DFT results

Formula	System	Method	Remark	Result
O vacancy near the interface of SiO2 on Si3N4 (model 2)	5.4 Å into the amorphous SiO2 from interface 1, at a site bonded to 2 Si	HSE06	one site in one model; the carrier is trapped on other atoms nearby; its rebonding leaves an atom further out short of a bond; this method missed its lab check	isotropic Si-29 hyperfine coupling of the atom with the most spin (charge state +1) -1255.2 MHz
P_Si–H complex near the SiO2/Si(001) interface (model 3)	0.3 Å into the Si from interface 1	HSE06	one site in one model; this method missed its lab check	isotropic Si-29 hyperfine coupling of the atom with the most spin (charge state +1) -187.1 MHz
O vacancy with added NH near the interface of nitrided SiO2 on the polar faces of 4H-SiC	0.9 Å into the amorphous SiO2 from interface 1, the Si face, (0001), of 4H-SiC against nitrided SiO2	HSE06	one site in one model; the passivant doesn't stay bonded at the defect; this method missed its lab check	isotropic Si-29 hyperfine coupling of the atom with the most spin (charge state -1) -573.7 MHz